Simulation summary

Crystal  System  Functional  Remark  Thermodynamic threshold (T = 0 K) [eV]
the gas-phase dissociative electron attachment e⁻ + SiH2(SMe) → SiH(SMe)⁻ + H  -  PBE0-D3(BJ)//ωB97X-D3(BJ)  not checked against measurements  1.48
NH₂⁻ + Hf(NH₂) fragmentation channel in DEA to gaseous Hf(NH₂)₂  -  B2GP-PLYP-D3(BJ)//ωB97X-D3(BJ)  not checked against measurements; the spin-orbit correction may lower a closed shell slightly too much  3.83
electron-attachment-induced fragmentation of vapor-phase TiH₂ into TiH⁻ and neutral H  -  PBE0-D3(BJ)//ωB97X-D3(BJ)  not checked against measurements  1.98
the gas-phase dissociative electron attachment e⁻ + FeF(CO)3 → Fe(CO)3⁻ + F  -  r²SCAN-D4//ωB97X-D3(BJ)  not checked against measurements; a ground state's spin is unsure  2.27
gas-phase dissociative ionization e⁻ + GeMe2Cl2 → GeMe2Cl + Cl⁺ + 2 e⁻  -  B2GP-PLYP-D3(BJ)//ωB97X-D3(BJ)  not checked against measurements  17.15
gas-phase dissociative ionization e⁻ + MoCp(allyl)(CO) → MoCp(CO) + allyl⁺ + 2 e⁻  -  ωB97M-V//ωB97X-D3(BJ)  not checked against measurements; a ground state's spin is unsure  11.43
gas-phase dissociative electron attachment e⁻ + GaHMe2 → GaMe2⁻ + H  -  ωB97M-V//ωB97X-D3(BJ)  not checked against measurements  2.44
polar dissociation of an isolated SeHBr molecule to SeH⁺ and Br⁻ by electron impact  -  CCSD(T)//ωB97X-D3(BJ)  not checked against measurements  8.52
gas-phase dissociative electron attachment e⁻ + SnF(dmamp) → SnF + dmamp⁻  dmamp: 1-dimethylamino-2-methyl-2-propoxo  r²SCAN-D4//ωB97X-D3(BJ)  not checked against measurements  2.34
OH⁻ + Mo(OH) fragmentation channel in DEA to gaseous Mo(OH)₂  -  r²SCAN-D4//ωB97X-D3(BJ)  not checked against measurements  2.58
gas-phase dissociative electron attachment e⁻ + tBuCOOH → tBu⁻ + HOCO  parent molecule: pivalic acid  B2GP-PLYP-D3(BJ)//ωB97X-D3(BJ)  not checked against measurements  3.90
gas-phase electron-impact dissociative ionization TaOF₂ + e⁻ → F⁺ + TaOF + 2e⁻  -  r²SCAN-D4//ωB97X-D3(BJ)  not checked against measurements  24.34
the gas-phase dissociative ionization e⁻ + Sn(SiH3)2 → Sn(SiH3)⁺ + SiH3 + 2 e⁻  -  B2GP-PLYP-D3(BJ)//ωB97X-D3(BJ)  not checked against measurements  9.33
the gas-phase dissociative ionization e⁻ + GaH3(NCMe) → GaH3⁺ (as loosely held pieces) + MeCN + 2 e⁻  NCMe: acetonitrile  CCSD(T)//ωB97X-D3(BJ)  not checked against measurements  10.88
gas-phase dissociative electron attachment e⁻ + ScCl2(SMe) → ScCl2⁻ + SMe  -  ωB97M-V//ωB97X-D3(BJ)  not checked against measurements  2.04
gas-phase DI process e⁻ + Si(SiH₃)Cl₃ → 2e⁻ + SiCl₃⁺ + SiH₃  -  CCSD(T)//ωB97X-D3(BJ)  not checked against measurements  11.16
gas-phase electron-impact dissociative ionization SiHFClI + e⁻ → H⁺ + SiFClI + 2e⁻  -  PBE0-D3(BJ)//ωB97X-D3(BJ)  not checked against measurements  17.28
the gas-phase dissociative ionization e⁻ + ZnEt2(NH3) → ZnEt(NH3) + C2H5⁺ + 2 e⁻  -  r²SCAN-D4//ωB97X-D3(BJ)  not checked against measurements  10.91
gas-phase electron-impact dissociative ionization WF₄(NH₂) + e⁻ → NH₂⁺ + WF₄ + 2e⁻  -  PBE0-D3(BJ)//ωB97X-D3(BJ)  not checked against measurements  14.80
gas-phase ion-pair formation e⁻ + SiEt2Cl2 → SiEtCl2⁻ + C2H5⁺ + e⁻  -  ωB97M-V//ωB97X-D3(BJ)  not checked against measurements  9.58
gas-phase dissociative ionization e⁻ + IrCp(C2Me2) → Ir(C2Me2)⁺ + Cp + 2 e⁻  C2Me2: 2-butyne  PBE0-D3(BJ)//ωB97X-D3(BJ)  not checked against measurements; a ground state's spin is unsure  11.74
gas-phase dissociative ionization e⁻ + TaCl(OMe) → Ta(OMe) + Cl⁺ + 2 e⁻  -  r²SCAN-D4//ωB97X-D3(BJ)  not checked against measurements; a ground state's spin is unsure  18.74
the gas-phase ion-pair formation e⁻ + RhCp(C2H4) → RhCp⁻ + C2H4⁺ + e⁻  -  r²SCAN-D4//ωB97X-D3(BJ)  not checked against measurements  11.45
the gas-phase ion-pair formation e⁻ + ZnCl2(CO) → ZnCl2⁻ + CO⁺ + e⁻  -  CCSD(T)//ωB97X-D3(BJ)  not checked against measurements  13.16
gas-phase ion-pair formation e⁻ + HfCl3(dmp) → HfCl2(dmp)⁺ + Cl⁻ + e⁻  dmp: 3-dimethylaminopropyl  B2GP-PLYP-D3(BJ)//ωB97X-D3(BJ)  not checked against measurements  7.02
polar dissociation of an isolated PHBr₂ molecule to PHBr⁺ and Br⁻ by electron impact  -  PBE0-D3(BJ)//ωB97X-D3(BJ)  not checked against measurements  8.46
the gas-phase ion-pair formation e⁻ + GaF2(NH2) → GaF2⁻ + NH2⁺ + e⁻  -  CCSD(T)//ωB97X-D3(BJ)  not checked against measurements  12.04
gas-phase ion-pair formation e⁻ + MgMeCl → MgMe⁺ + Cl⁻ + e⁻  -  r²SCAN-D4//ωB97X-D3(BJ)  not checked against measurements  8.00
the gas-phase dissociative electron attachment e⁻ + Hf(NH2)(NMe2)2 → Hf(NMe2)2⁻ + NH2  -  ωB97M-V//ωB97X-D3(BJ)  not checked against measurements  4.30
process e⁻ + AsH₂(SiH₃) → AsH₂⁻ + SiH₃ (DEA, gas phase)  -  PBE0-D3(BJ)//ωB97X-D3(BJ)  not checked against measurements  1.56
gas-phase dissociative ionization e⁻ + SiCl(OMe)3 → SiCl(OMe)2 + OCH3⁺ (rearranged) + 2 e⁻  -  ωB97M-V//ωB97X-D3(BJ)  not checked against measurements  12.44
gas-phase dissociative electron attachment e⁻ + Mo(iPr)F5 → Mo(iPr)F4 + F⁻  -  PBE0-D3(BJ)//ωB97X-D3(BJ)  not checked against measurements  0.05